HSE run on Ru2PtAl4 [R-3m] finished: DOS within ~0.2 eV of EF = 0.348 states/eV per atom
v2-sregTM run on Co2Pd2SbAs [P4mm] finished: DOS within ~0.2 eV of EF = 0.211 states/eV per atom
GGA-PBEsol run on ZnCdBi8 [P-1] (remark: doubtful) finished: DOS within ~0.2 eV of EF = 0.361 states/eV per atom
r²SCAN run on Au2In2Sb [P3m1], pressurized to 3 GPa finished: DOS within ~0.2 eV of EF = 0.365 states/eV per atom
r²SCAN run on SrCoGaO6 [P312] finished: DOS within ~0.2 eV of EF = 0.665 states/eV per atom, spin polarization near the Fermi level = -100 %, highest spin magnetic moment among all atomic sites = 1.388 μ_B
BEEF-vdW run on Eu2BiSb2 [Immm], uniaxially strained by +1% along [010] finished: DOS within ~0.2 eV of EF = 1.268 states/eV per atom, spin polarization near the Fermi level = 72.90 %, highest spin magnetic moment among all atomic sites = 6.570 μ_B
vdW-DF-cx run on SnMoS4 [Cm] finished: DOS within ~0.2 eV of EF = 0.361 states/eV per atom
MS-B86bl run on Hf3NbCN2 [Imm2] finished: DOS within ~0.2 eV of EF = 0.420 states/eV per atom
GGA-PBEsol run on Pd2AuIn [P4/mmm] finished: DOS within ~0.2 eV of EF = 0.176 states/eV per atom, average Fermi velocity = 6.343 10⁵ m/s, shear modulus (VRH average) = 62.40 GPa, VRH-averaged elastic modulus E = 166.5 GPa, c11 = 229.6 GPa, c12 = 127.0 GPa
HSE run on V2PdCu [P4/mmm], +3% shear strain between [001] and [110] finished: DOS within ~0.2 eV of EF = 0.599 states/eV per atom, average Fermi velocity = 4.240 10⁵ m/s, E_strain = 4.218 meV/atom, shear stress component = 3.413 GPa
r²SCAN run on Zn2PbTe4 [I-42m], fixed Zn2GeTe4 cell finished: DOS within ~0.2 eV of EF = 0.201 states/eV per atom
HSE run on BaLaC [P4/nmm] finished: DOS within ~0.2 eV of EF = 0.635 states/eV per atom